Simulation summary

## HfZrO4 in Pc, aluminum-tungsten pair (Al_Hf–W_Hf), polar orthorhombic phase, Hf and Zr in alternate (001) planes, charge -1, spin 1, about C1 symmetry, nucleus: W with 7 O at 1.98 to 2.31 Å, part of the defect and with the most spin
r²SCAN on HSE06 geometries results
remark: transition-metal guests' couplings missed their lab check; the orbital term is left out, and may be large; the isotropic part lacks core polarization; in a test radical the isotropic part was over 25% off the all-electron value
dipolar hyperfine constant T(¹⁸³W) (A∥ = A_iso + 2T): 8.58 MHz

## monoclinic HfO2, aluminum-tungsten pair (Al_Hf–W_Hf), charge 0, spin 1/2, about C1 symmetry, nucleus: W with 7 O at 1.93 to 2.20 Å, part of the defect and with the most spin
HSE06 results
remark: transition-metal guests' couplings missed their lab check; the orbital term is left out, and may be large; the isotropic part lacks core polarization; in a test radical the isotropic part was over 25% off the all-electron value
dipolar hyperfine constant T(¹⁸³W) (A∥ = A_iso + 2T): 36.8 MHz